## Ru6 Sc5 W1 (space group Cmmm, #65)
r²SCAN, harmonic results
min. optical phonon freq. at Γ (DFT-r2SCAN, neg. if imag.): 108 cm⁻¹
highest q = 0 phonon frequency from the analytic part of the r2SCAN dynamical matrix: 321 cm⁻¹
minimum r2SCAN phonon frequency at cell-doubling zone-boundary points (negative if imaginary): 60 cm⁻¹
r2SCAN most negative phonon frequency (0 if no imaginary modes): 0 cm⁻¹
ω_max (r2SCAN): 324 cm⁻¹
average phonon frequency ⟨ω⟩ calculated with r2SCAN: 191 cm⁻¹

## Ag2 S5 Sr2 Zr1 (space group C2/m, #12)
r²SCAN, harmonic results
min. optical phonon freq. at Γ (DFT-r2SCAN, neg. if imag.): 18 cm⁻¹
highest q = 0 phonon frequency from the analytic part of the r2SCAN dynamical matrix: 335 cm⁻¹
minimum r2SCAN phonon frequency at cell-doubling zone-boundary points (negative if imaginary): 14 cm⁻¹
r2SCAN most negative phonon frequency (0 if no imaginary modes): 0 cm⁻¹
ω_max (r2SCAN): 350 cm⁻¹
average phonon frequency ⟨ω⟩ calculated with r2SCAN: 159 cm⁻¹

## Au2 Cd1 S3 Se1 Sn1 (space group Cm, #8)
r²SCAN+rVV10, harmonic results
min. optical phonon freq. at Γ (DFT-r2SCAN, neg. if imag.): 14 cm⁻¹
highest q = 0 phonon frequency from the analytic part of the r2SCAN dynamical matrix: 358 cm⁻¹
minimum r2SCAN phonon frequency at cell-doubling zone-boundary points (negative if imaginary): 6 cm⁻¹
r2SCAN most negative phonon frequency (0 if no imaginary modes): 0 cm⁻¹
ω_max (r2SCAN): 364 cm⁻¹
average phonon frequency ⟨ω⟩ calculated with r2SCAN: 154 cm⁻¹

## Te4 Ti1 (space group P4/mcc, #124)
r²SCAN+rVV10, harmonic results
min. optical phonon freq. at Γ (DFT-r2SCAN, neg. if imag.): 62 cm⁻¹
highest q = 0 phonon frequency from the analytic part of the r2SCAN dynamical matrix: 251 cm⁻¹
minimum r2SCAN phonon frequency at cell-doubling zone-boundary points (negative if imaginary): 25 cm⁻¹
r2SCAN most negative phonon frequency (0 if no imaginary modes): 0 cm⁻¹
ω_max (r2SCAN): 259 cm⁻¹
average phonon frequency ⟨ω⟩ calculated with r2SCAN: 123 cm⁻¹

## LaMgPd2Al (space group P4/nmm)
r²SCAN, harmonic results
min. optical phonon freq. at Γ (DFT-r2SCAN, neg. if imag.): 54 cm⁻¹
highest q = 0 phonon frequency from the analytic part of the r2SCAN dynamical matrix: 297 cm⁻¹
minimum r2SCAN phonon frequency at cell-doubling zone-boundary points (negative if imaginary): 25 cm⁻¹
r2SCAN most negative phonon frequency (0 if no imaginary modes): 0 cm⁻¹
ω_max (r2SCAN): 300 cm⁻¹
average phonon frequency ⟨ω⟩ calculated with r2SCAN: 153 cm⁻¹

## F6 Sn1 Ti1 (space group Fm-3m, #225)
r²SCAN, harmonic results
min. optical phonon freq. at Γ (DFT-r2SCAN, neg. if imag.): -30 cm⁻¹
highest q = 0 phonon frequency from the analytic part of the r2SCAN dynamical matrix: 615 cm⁻¹
minimum r2SCAN phonon frequency at cell-doubling zone-boundary points (negative if imaginary): -102 cm⁻¹
r2SCAN most negative phonon frequency (0 if no imaginary modes): -102 cm⁻¹
ω_max (r2SCAN): 667 cm⁻¹

## N4 Nb3 Ti1 (space group Pm-3m, #221)
r²SCAN, harmonic results
min. optical phonon freq. at Γ (DFT-r2SCAN, neg. if imag.): -199 cm⁻¹
highest q = 0 phonon frequency from the analytic part of the r2SCAN dynamical matrix: 495 cm⁻¹
minimum r2SCAN phonon frequency at cell-doubling zone-boundary points (negative if imaginary): -120 cm⁻¹
r2SCAN most negative phonon frequency (0 if no imaginary modes): -199 cm⁻¹
ω_max (r2SCAN): 607 cm⁻¹

## N1 Si3 V5 (space group P63/mcm, #193)
r²SCAN, harmonic results
min. optical phonon freq. at Γ (DFT-r2SCAN, neg. if imag.): 162 cm⁻¹
highest q = 0 phonon frequency from the analytic part of the r2SCAN dynamical matrix: 721 cm⁻¹
minimum r2SCAN phonon frequency at cell-doubling zone-boundary points (negative if imaginary): 122 cm⁻¹
r2SCAN most negative phonon frequency (0 if no imaginary modes): 0 cm⁻¹
ω_max (r2SCAN): 722 cm⁻¹
average phonon frequency ⟨ω⟩ calculated with r2SCAN: 318 cm⁻¹

## ordered BaTe0.5Se1.5 (space group Immm, #71)
r²SCAN+rVV10, harmonic results
min. optical phonon freq. at Γ (DFT-r2SCAN, neg. if imag.): -44 cm⁻¹
highest q = 0 phonon frequency from the analytic part of the r2SCAN dynamical matrix: 174 cm⁻¹
minimum r2SCAN phonon frequency at cell-doubling zone-boundary points (negative if imaginary): -43 cm⁻¹
r2SCAN most negative phonon frequency (0 if no imaginary modes): -44 cm⁻¹
ω_max (r2SCAN): 198 cm⁻¹

## Mg4 N4 Ti1 (space group P-1, #2)
r²SCAN, harmonic results
min. optical phonon freq. at Γ (DFT-r2SCAN, neg. if imag.): 167 cm⁻¹
highest q = 0 phonon frequency from the analytic part of the r2SCAN dynamical matrix: 788 cm⁻¹
minimum r2SCAN phonon frequency at cell-doubling zone-boundary points (negative if imaginary): 74 cm⁻¹
r2SCAN most negative phonon frequency (0 if no imaginary modes): 0 cm⁻¹
ω_max (r2SCAN): 823 cm⁻¹
average phonon frequency ⟨ω⟩ calculated with r2SCAN: 401 cm⁻¹

## Ni13Pd2 (space group P-1)
r²SCAN, harmonic results
min. optical phonon freq. at Γ (DFT-r2SCAN, neg. if imag.): 38 cm⁻¹
highest q = 0 phonon frequency from the analytic part of the r2SCAN dynamical matrix: 304 cm⁻¹
minimum r2SCAN phonon frequency at cell-doubling zone-boundary points (negative if imaginary): 47 cm⁻¹
r2SCAN most negative phonon frequency (0 if no imaginary modes): 0 cm⁻¹
ω_max (r2SCAN): 316 cm⁻¹
average phonon frequency ⟨ω⟩ calculated with r2SCAN: 183 cm⁻¹

## O9 Sc4 Sr3 (space group R3, #146)
r²SCAN, harmonic results
min. optical phonon freq. at Γ (DFT-r2SCAN, neg. if imag.): 41 cm⁻¹
highest q = 0 phonon frequency from the analytic part of the r2SCAN dynamical matrix: 732 cm⁻¹
minimum r2SCAN phonon frequency at cell-doubling zone-boundary points (negative if imaginary): -16 cm⁻¹
r2SCAN most negative phonon frequency (0 if no imaginary modes): -16 cm⁻¹
ω_max (r2SCAN): 732 cm⁻¹